Computed values

[r2SCAN+rVV10] one Mg atom on a free-standing octahedral (1T) HfS2 monolayer missing one S atom from the upper face and a nearest S atom from the lower face, adsorbed state, relaxed: Mg Bader charge = 0.91 e, Hirshfeld spin moment of Mg = 0.10 Bohr magnetons, total magnetization = 0 Bohr magnetons, shortest Mg–S interatomic distance = 2.53 Å, shortest Mg–Hf interatomic distance = 3.01 Å
[HSE06//r2SCAN+rVV10] rearranged form of amorphous SiO2 with free OH, after adsorbing 4.1 HCl per nm², removal of one surface atom as H2O(g), 1.45 nm² cell (remark: not checked against measurements; a rebuilt layer, which a real surface needn't reach; an upper bound; one patch of a glass that a learned potential made): energy cost of removal at the easiest site found, with any ligands abstracted from the surface = 0.45 eV
[BEEF-vdW on rev-vdW-DF2 geometries] pristine Mo(110), ordered monolayer of the amine C10H6F17N (R-NH2 → RNH2*, R = 1H,1H,2H,2H-perfluorodecyl) (remark: not checked against measurements; a small difference, which magnifies errors): grafting energy per additional molecule between grafting densities of 2.38 and 2.86 nm⁻² (negative = favourable) = -1.6 eV, grafting energy per additional molecule between grafting densities of 2.86 and 3.58 nm⁻² (negative = favourable) = -1.2 eV
[r2SCAN+rVV10 on rescaled PBEsol geometries] ruthenium (Ru) in P6_3/mmc, #194, atomic chlorine adsorbed on the (0001) surface, unreconstructed vicinal (01-19) surface, close-packed B steps (triangular microfacet) alternating with A steps, mean terrace width 10.5 Å, Cl adsorbed in an hcp hollow site at the terrace center, bound to 3 terrace Ru atoms, one Cl per 8.1 Å of step length (remark: not checked against measurements): relative energy ΔE with respect to the most favorable terrace site = 0.08 eV
[DFT (r2SCAN)] a-In-Zn-O (cation ratio In:Zn = 1:3), Zn atom (bonded to 4 O; 3.45 Å from the defect) at an O vacancy (charge 0; the missing O was bonded to 2 In and 2 Zn; nearest metals In at 1.7 Å, Zn at 2.3 Å, In at 2.5 Å, Zn at 2.6 Å and Zn at 3.1 Å) (remark: not checked against measurements; a learned potential made the glass; it may ionize in a larger cell; includes a lasting rearrangement of the glass; with the core hole its sign may differ): Zn 1s binding energy shift in the initial-state approximation, relative to the Zn mean in the pristine film = 0.06 eV, initial-state zinc 1s core-electron binding energy minus that of the same atom without the defect = -0.04 eV
[r2SCAN+rVV10] H-terminated Si(100)-(2×1) (one H per dimer atom), band of the Si-Si stretch of Si bonded to three C and Si (mixed with the motion of the slab's own bonds; one mode per cell) at the reacting site after the step Si-H* + SiMe3(NMe2) → Si-SiMe3* + HNMe2, simulation cell of 1.2 nm² (remark: the product may have lower forms; less sure, as it couples to atoms that were held): harmonic wavenumber = 438 cm-1, harmonic frequency of the deuterated isotopologue (D replacing H) = 425 cm-1
[PBEsol + a Boltzmann size-effect model] NbRh in Pmma, #51, single-crystalline, (010) top surface, in-plane current with I ⟂ [001], specularity parameter p = 0 at all surfaces (remark: not checked against measurements; its bulk resistivity comes from a calculation that missed its lab check; the lattice has imaginary phonons at 295 K in one or more functionals): thin-film resistivity at 295 K and 5 nm thickness = 58.0 uOhm cm, thin-film resistivity at 295 K and 10 nm thickness = 53.4 uOhm cm, thin-film resistivity at 295 K and 20 nm thickness = 51.2 uOhm cm
[PBEsol on HSE06 geometries] 4H-silicon carbide, nitrogen–phosphorus defect pair (N_{C}–P_{C}), 4H polytype, charge +1, spin 1/2, on the hexagonal site of C and the hexagonal site of C, about C1 symmetry, nucleus: Si with 3 C at 1.87 to 1.89 Å and 1 N at 1.90 Å, 2.74 Å from the atom with the most spin (remark: sensitive to the k-mesh; the isotropic part lacks core polarization): isotropic HFCC of ²⁹Si = -3.62 MHz, anisotropic part b of the silicon-29 hyperfine interaction (where A∥ = a + 2b) = -4.95 MHz
[rev-vdW-DF2//r2SCAN+rVV10] adsorbed O3 on the Si0.5Ge0.5(100)-2×1 surface with singly Cl-terminated dimers (one Cl per dimer atom), coverage 0.82 per nm², reacted: split into 2 × O (on Si) and O (on Ge and Si), 2 O-O bonds opened (remark: not checked against measurements; one random arrangement of the alloy; other products may be lower): energy of reactive adsorption from the gas phase, negative for exothermic adsorption = -11.31 eV
[r2SCAN+rVV10] bare Co(0001) surface, full inhibitor layer of (dimethylamino)trimethylsilane (bound by SiMe3(NMe2) → SiC5H14N* + ½ H2), supercell area 1.47 nm², surface density 2.0 molecules per nm²: average length of the C–Co bonds anchoring the molecules to the surface = 2.20 Å, average length of the N–Co bonds anchoring the molecules to the surface = 2.10 Å, mean Bader charge of the largest adsorbed fragment of a molecule = -0.38 e, dipole moment change per cell with respect to the uninhibited surface (positive end outward = positive) = 1.78 e Å
[hybrid DFT (HSE06)] gallium arsenide (GaAs), barium replacing gallium (remark: not checked against measurements): 0–0 transition energy for electron capture starting from charge state 0 = 0.75 eV, E_rel (e⁻ capture at q = 0) = 0.38 eV, average phonon energy for electron capture in charge state 0 = 19 meV, classical electron capture barrier ΔE_b (initial charge 0) = 0.09 eV, luminescence peak if a centre of charge 0 captures an electron radiatively = 0.36 eV, PL FWHM (300 K, electron capture, initial charge 0) = 0.34 eV
[scalar-relativistic r2SCAN] free pair of neutral germanium and lutetium atoms, lowest state found, positive when the dipole vector (− to +) points toward Lu: dipole moment at R = 2.4 Å = 2.54 D
[HSE06 ΔSCF on r2SCAN geometries] a-In-Ga-O (cation ratio In:Ga = 1:1), metal with a share of the trapped electrons at interstitial H (charge -1; with two electrons trapped on metals) (remark: not checked against measurements; a learned potential made the glass; without the cell's charged background, about 0.2 eV higher per unit of positive charge; some sites may ionize in a larger cell; some sites aren't minima in HSE06; most sites include a lasting rearrangement of the glass; most sites are probably less stable than at charge +1): In 3d XPS binding-energy shift from the element's average in the defect-free film (mean over 23 In-occupied sites) = -0.60 eV, In 3d binding energy minus its mean value in the defect-free film (minimum over 23 In sites) = -1.05 eV, maximum ΔE_B(In 3d) over 23 In-occupied sites, referenced to the mean for In in the defect-free film = -0.14 eV, In 3d core-level shift (CLS) averaged over the 5 sites with 3 O as bonded neighbours and referenced to the mean In binding energy in the defect-free film = -0.69 eV, In 3d core-level shift (CLS) averaged over the 9 sites with 4 O as bonded neighbours and referenced to the mean In binding energy in the defect-free film = -0.57 eV, In 3d core-level shift (CLS) averaged over the 8 sites with 5 O as bonded neighbours and referenced to the mean In binding energy in the defect-free film = -0.59 eV
[PBEsol (partly with r2SCAN force constants) + T-matrix and Boltzmann transport] gallium nitride (GaN), sodium replacing gallium, direction-averaged, defect charge -2, carrier-phonon scattering not included (remark: the same calculation in r2SCAN missed its lab check on dopants that give free carriers; the defect's scattering is probably a little low): number density of defects degrading the 300 K lattice thermal conductivity by 10% = 1.1e+19 cm⁻³, number density of defects degrading the 300 K lattice thermal conductivity by 50% = 1.4e+20 cm⁻³
[r2SCAN with HSE06 band edges] diamond (carbon), substitutional gallium impurity (remark: the host's gap may be too narrow; this method missed its lab check): (-/0) CTL above the VBM = 1.31 eV, (-/0) CTL below the CBM = 3.98 eV
[transition-state theory with Eckart tunneling on ωB97M-V//ωB97X-D3(BJ)] gas-phase reaction CH3C(O)OH + SiH(OSiH3)3 → H2 + Si(OSiH3)3(OC(O)(CH3)), second reactant: a molecular model of a hydride; surface modeled: silica (remark: not checked against measurements): log₁₀[k_∞(100 °C)/(cm³ molec⁻¹ s⁻¹)] = -27.0, log₁₀[k_∞(200 °C)/(cm³ molec⁻¹ s⁻¹)] = -24.6, log₁₀[k_∞(300 °C)/(cm³ molec⁻¹ s⁻¹)] = -23.0, log₁₀[k_∞(400 °C)/(cm³ molec⁻¹ s⁻¹)] = -21.8